O3PdZn (space group R-3) was studied in DFT (r2SCAN), where its magnetization M equals 0.0 μ_B/atom.
Within DFT (r2SCAN), CoGe2Sm(001) surface (space group Immm) is found to have a CH4 adsorption energy ΔE_ads in the molecular state from r2SCAN of -0.21 eV.
Within DFT (r2SCAN), Li8Hf16N21 (space group C2/m) is found to have a formation energy from the elements of -1.7 eV atom⁻¹.
Within DFT (r2SCAN), Ca8Pt (space group Fm-3m) is found to have a formation energy from the elements of -0.3 eV atom⁻¹.
Within DFT (r2SCAN), AuBiNb4Ta2 (space group Cmcm) is found to have a mean atomic volume of 20 A^3/atom.
Within DFT (r2SCAN), the (11-1) surface of monoclinic CoSb2 (space group P21/c) (no spin) is found to have an E_vac − EF of 4.7 eV.
AuBi8O48Sc7Sr16 (space group P-1) was studied in r2SCANh, where its formation energy from the elements equals -2.5 eV atom⁻¹.
Ag2Al4BiCuO12 (space group Immm) was studied in hybrid DFT (HSE06), where its formation energy from the elements equals -1.7 eV atom⁻¹.
AsCuRb2Se4 (space group I-4) was studied in hybrid DFT (HSE06), where its mean atomic volume equals 30 A^3/atom.
Sc4Sr3Zn10 (space group P-6m2) was studied in DFT-PBEsol, where its mean atomic volume equals 23 A^3/atom.
O25Ti12 (space group C2/m) was studied in DFT (r2SCAN), where its mean atomic volume equals 12 A^3/atom.
CrGe4Sc2Se12Zr(10-1) surface (space group C2) was studied in r2SCAN+rVV10, where its specific surface energy equals 0.4 J/m².
Within hybrid DFT (HSE06), Cu2Pd3S (space group P4132) is found to have a calculated bandgap of 0.0 eV.
O24Pb4Pt3Sn5 (space group P2) was studied in HSEsol, where its calculated bandgap equals 1.8 eV.
MgN4Ta2 (space group Cmcm) was studied in DFT (r2SCAN), where its D_calc equals 9.45 g/cc, its decomposition energy (negative if stable) equals 89 meV/atom and its cohesive energy equals 6.46 eV atom⁻¹.
Within DFT (r2SCAN), Hf2Pd7Pt6 (space group P63/mcm) is found to have a D_calc of 16.17 g/cc, a decomposition energy (negative if stable) of 75 meV/atom, a cohesive energy of 5.58 eV atom⁻¹ and a density of states at the Fermi level of 0.48 per eV per atom.
Within DFT (r2SCAN), Co3SiTi2(21-30) surface (space group P63/mmc) is found to have a specific surface energy of 2.7 J/m².
N8Na2TaW5 (space group P3m1) was studied in DFT (r2SCAN), where its formation energy from the elements equals -0.7 eV atom⁻¹.
Nb2O5 (space group P41212) was studied in DFT (r2SCAN), where its K0 equals 174 GPa.
Within r2SCAN+rVV10, Ge2O12SSe3 (space group R-3) is found to have a magnetization M of 0.0 μ_B/atom.
Within r2SCAN+rVV10, B2LaRu2(101) surface (space group Fddd) is found to have an E_vac − EF of 3.6 eV.
AgAtCd26Se26 (space group F-43m) was studied in HSEsol, where its mean atomic volume equals 28 A^3/atom.
Zr8N9 (space group P-3m1) was studied in DFT (r2SCAN), where its D_calc equals 6.84 g/cc, its decomposition energy (negative if stable) equals 67 meV/atom, its cohesive energy equals 7.04 eV atom⁻¹ and its density of states at the Fermi level equals 0.23 per eV per atom.
Within r2SCAN+rVV10, Br5Cs2H2Mg2N (space group Amm2) is found to have a mean atomic volume of 26 A^3/atom.